Computed values

We ran HSE on Ag2WSe4 in I-42m and found that its computed least direct gap is 1.94 eV.

When Sr3SnSe4 in I-43m is calculated with r²SCAN+rVV10, the net moment is 0.0 μB per atom.

When the (100) C15 TaV2 surface is calculated with r²SCAN, the surface energy is 3.0 J/m².

When AgAuSc2O4 in R-3m is calculated with HSE, the computed least direct gap is 2.98 eV, the density is 6.88 g/cm³ and the energy above competing phases is 10 meV/atom.